Computed values

Formula, Symmetry, Functional, Remark, Result
Sr4NiO5, Pmmm, r2SCAN+U, -, total magnetic moment per atom 0.00 Bohr magnetons per atom
Ni2PtO4, P222_1, r2SCAN+U, not an altermagnet, current spin polarization along the optimal direction 0.00 %; largest altermagnetic band splitting 0.00 eV; average altermagnetic spin splitting 0.000 eV
Mo5B3 (213) surface, I4/mcm, DFT-r2SCAN, -, E_surf 3.02 J m⁻²
HgSc5Cr5F30, Amm2, r2SCAN+U, -, shear modulus G 42 GPa; elastic modulus (E) 110 GPa